Calculated properties

Crystal, Symmetry, Case, Theory, Remark, Result
1T-titanium(IV) selenide, No. 164, +1.5% uniaxial strain along [11-20], r2SCAN+D3(BJ), -, "density of states within about 0.2 eV of the Fermi level 0.215 states/eV per atom; mean Fermi velocity 3.074 10⁵ m/s; energy relative to the unstrained cell 1.583 meV/atom; uniaxial stress, positive in tension 1.629 GPa"
Pd, Fm-3m, -1.5% biaxial strain in the (111) plane, vdW-DF3-opt1, -, density of states within about 0.2 eV of the Fermi level 2.205 states/eV per atom; mean Fermi velocity 2.950 10⁵ m/s
orthorhombic Pt6GeSi2, No. 69, +0.8% biaxial strain in the (001) plane, DFT-PBEsol, -, "density of states within about 0.2 eV of the Fermi level 0.257 states/eV per atom; energy relative to the unstrained cell 2.484 meV/atom; mean in-plane stress, positive in tension 3.301 GPa"
orthorhombic Cu2AuLa, No. 63, -, HLE17, -, density of states within about 0.2 eV of the Fermi level 0.875 states/eV per atom
TiVGe2, Pmm2, -1.5% biaxial strain in the (100) plane, DFT-r2SCAN, -, "density of states within about 0.2 eV of the Fermi level 0.625 states/eV per atom; mean Fermi velocity 4.014 10⁵ m/s; energy relative to the unstrained cell 4.089 meV/atom; mean in-plane stress, positive in tension -2.189 GPa"
orthorhombic In3As2Sb, No. 71, +1% biaxial strain in the (001) plane, DFT-r2SCAN, -, "density of states within about 0.2 eV of the Fermi level 0.537 states/eV per atom; energy relative to the unstrained cell 1.544 meV/atom; mean in-plane stress, positive in tension 0.932 GPa"
rhombohedral Ti2Te3, No. 148, -, DFT-HSE06, -, density of states within about 0.2 eV of the Fermi level 0.445 states/eV per atom
orthorhombic PtIrNi, No. 74, at 4.5 GPa, DFT-r2SCAN, -, density of states within about 0.2 eV of the Fermi level 1.417 states/eV per atom
tetragonal RhTa4, No. 87, +3% biaxial strain in the (001) plane, DFT-PBEsol, -, "density of states within about 0.2 eV of the Fermi level 0.849 states/eV per atom; energy relative to the unstrained cell 25.97 meV/atom; mean in-plane stress, positive in tension 7.426 GPa"
tetragonal PdRhLaSbAs, No. 129, -1.5% biaxial strain in the (001) plane, DFT-PBEsol, doubtful, density of states within about 0.2 eV of the Fermi level 0.429 states/eV per atom
MAX-phase GaV2C, -, -, DFT (LDA), -, density of states within about 0.2 eV of the Fermi level 0.574 states/eV per atom
tetragonal MoHf7, No. 139, -, vdW-DF-C09, -, density of states within about 0.2 eV of the Fermi level 1.474 states/eV per atom
orthorhombic C3Si, No. 44, -, DFT-PBEsol, -, density of states within about 0.2 eV of the Fermi level 0.172 states/eV per atom
rutile VO2, P42/mnm, +2.25% shear strain between [110] and [001], mBEEF, -, density of states within about 0.2 eV of the Fermi level 0.448 states/eV per atom; spin polarisation near the Fermi level 100 %; largest spin moment on one atom 1.186 μB
UAuSb2, P4/nmm, -, DFT-r2SCAN, not the ground state, density of states within about 0.2 eV of the Fermi level 0.891 states/eV per atom; spin polarisation near the Fermi level 81.14 %; largest spin moment on one atom 2.433 μB
monoclinic Nb4Zr, No. 12, -, DFT-HSE06, -, density of states within about 0.2 eV of the Fermi level 1.203 states/eV per atom
cubic GaMnPd2, No. 225, on the lattice of Co2MnGa, DFT-r2SCAN, -, density of states within about 0.2 eV of the Fermi level 0.385 states/eV per atom; mean Fermi velocity 7.232 10⁵ m/s; spin polarisation near the Fermi level -21.26 %; elastic constant C11 460.8 GPa; elastic constant C12 464.6 GPa; elastic constant C44 210.9 GPa
W2ReSSe5, Cm, -, r2SCAN+D3(BJ), -, density of states within about 0.2 eV of the Fermi level 0.432 states/eV per atom
NiCu, P3m1, at 8 GPa, rSCAN, -, density of states within about 0.2 eV of the Fermi level 0.947 states/eV per atom; mean Fermi velocity 3.071 10⁵ m/s; spin polarisation near the Fermi level -66.49 %; largest spin moment on one atom 0.619 μB
rhombohedral TiGaInScO6, No. 146, on the lattice of ScInGaCrO6, DFT-PBEsol, -, density of states within about 0.2 eV of the Fermi level 0.448 states/eV per atom; spin polarisation near the Fermi level 81.31 %; largest spin moment on one atom 0.481 μB
tetragonal GaIr4La2Ge3, No. 115, on the lattice of La2Ir4GaSi3, r2SCAN+SOC, -, density of states within about 0.2 eV of the Fermi level 0.522 states/eV per atom
rhombohedral Ga3ZnCu4, No. 166, on the lattice of Co4ZnGa3, HSE03, -, density of states within about 0.2 eV of the Fermi level 0.164 states/eV per atom
rhombohedral Al3Cu3Ru, No. 160, -1% uniaxial strain along [11-20], DFT-HSE06, -, "density of states within about 0.2 eV of the Fermi level 0.362 states/eV per atom; energy relative to the unstrained cell 0.673 meV/atom; uniaxial stress, positive in tension -1.517 GPa"
VP4, C2/c, +1.5% biaxial strain in the (100) plane, TM, -, density of states within about 0.2 eV of the Fermi level 0.495 states/eV per atom
cubic AlGaCuAu, No. 216, on the lattice of NiCuGaAl, N12, -, density of states within about 0.2 eV of the Fermi level 0.303 states/eV per atom; mean Fermi velocity 7.229 10⁵ m/s
orthorhombic PtPd3CoCu5, No. 25, -, DFT-PBEsol, -, density of states within about 0.2 eV of the Fermi level 0.876 states/eV per atom; spin polarisation near the Fermi level -43.22 %; largest spin moment on one atom 1.806 μB
trigonal MoRe2Se4Te2, No. 156, -, OFR2, -, density of states within about 0.2 eV of the Fermi level 0.514 states/eV per atom
HfNiGa2, Cmcm, -, GAM, -, density of states within about 0.2 eV of the Fermi level 0.452 states/eV per atom
Co2PtNi, P4/mmm, "-2.4% biaxial strain in the (001) plane, other dimensions held", PBEsol+SOC, -, "density of states within about 0.2 eV of the Fermi level 1.004 states/eV per atom; largest spin moment on one atom 1.685 μB; largest orbital moment on one atom, in size 0.083 μB"
tetragonal CuNpSbO, No. 129, -, DFT-HSE06, -, density of states within about 0.2 eV of the Fermi level 0.606 states/eV per atom; spin polarisation near the Fermi level 69.06 %; largest spin moment on one atom 3.033 μB
Mn2Co3NiAu2N, Fmm2, -2.25% biaxial strain in the (001) plane, DFT-r2SCAN, -, "density of states within about 0.2 eV of the Fermi level 0.523 states/eV per atom; spin polarisation near the Fermi level -22.26 %; largest spin moment on one atom 3.289 μB; energy relative to the unstrained cell 9.558 meV/atom; mean in-plane stress, positive in tension -6.092 GPa"
HfSi, Cmmm, -, optB88-vdW, -, density of states within about 0.2 eV of the Fermi level 0.458 states/eV per atom; mean Fermi velocity 5.014 10⁵ m/s